Computed values

low-cristobalite SiO₂(101) carrying 4.9 single silanol (≡Si–OH) sites per nm², etch step (*O)2SiCl2 + HF(g) → (*O)SiCl2F + *OH (HF breaking the Si-O back bond; once the site has reacted with 1 HCl), 1.63 nm² slab model | r2SCAN+rVV10 | ZPE correction to Ea (adsorbed state → TS): -0.07 eV | ZPE(TS) − ZPE(separated reactants): 0.01 eV | zero-point energy correction to the adsorption energy prior to reaction: 0.08 eV | ZPE(product) − ZPE(separated reactants): 0.11 eV
Si(100)-(2×1):Cl with one Cl on each dimer atom, etch step Cl2(g) → Cl (held as an anion, near the surface but with no covalent bond to it) + Cl (on the site's own Si and its neighbour Si), with the surface's Si-Si (the named bond) parted (the first reaction of Cl2 near the Si-Si dimer bond of (*Si)2(*SiCl)SiCl), A = 1.18 nm² per surface cell | r2SCAN+rVV10 | ΔZPE of activation from the adsorbed state: -0.01 eV | zero-point correction to the apparent activation barrier, measured from the separated reactants: 0.00 eV | ZPE correction to the adsorption energy before reaction: 0.01 eV | ZPE(product) − ZPE(separated reactants): 0.03 eV
clean Si(001)-2×1 whose outermost atomic layer is Ge, reaction GeH4(g) → GeH3* + H* (dissociative adsorption) at the two atoms of one dimer (bare Ge and bare Ge), lateral cell area of 2.36 nm² | r2SCAN+rVV10 | zero-point vibrational energy (ZPVE) correction to the barrier height, measured from the adsorbed state: -0.04 eV | ΔZPE of the transition state relative to the separated reactants: -0.02 eV | ZPE correction to the adsorption energy of the unreacted adsorbed state: 0.02 eV | ZPE contribution to the overall reaction energy, from the separated reactants to the product: 0.04 eV